{"formula": "α-cristobalite SiO2(101) slab bearing 4.9 single silanols (≡Si-OH) per square nanometer of surface", "case": "band of the umbrella of CH3 bonded to Mo (one mode per cell) at the reacting site after the step O-MoCl4* + AlMe3 → O-MoMeCl3* + AlMe2Cl (earlier: MoCl5 binds at O-H and loses Cl as HCl), 1.6 nm² surface cell", "xc": "rev-vdW-DF2", "remark": "such values missed their lab check in r2SCAN+rVV10; the product may have lower forms", "harmonic wavenumber [cm-1]": 1152}
{"formula": "β-Si3N4(0001) functionalized with NH2 at 6.0/nm² and NH at 6.0/nm²", "case": "band of the symmetric Si-N stretch of N bonded to Hf and two Si (one mode per cell) at the reacting site after the step N-HfCl(NH2)2* + NH3 → N-Hf(NH2)3* + HCl (earlier: HfCl4 binds at N-H and loses Cl as HCl, then NH3 replaces the grafted group's Cl with NH2, releasing HCl (twice)), 1.5 nm² surface cell", "xc": "r2SCAN+rVV10", "remark": "such values missed their lab check in r2SCAN+rVV10; the product may have lower forms; less sure, as it couples to atoms that were held", "harmonic wavenumber [cm-1]": 828}